Calculated properties

HSE06 on r2SCAN+rVV10 geometries predicts that scandium-doped GaN, hexagonal BN-like polymorph with planarity enforced, 41.7% cation-site doping (clamped to the wurtzite phase's (0001) plane at -1% biaxial strain, one quasi-random Ga28Sc20N48 cell) (remark: not checked against measurements) has a relative energy with respect to the wurtzite film of 329.0 meV per formula unit.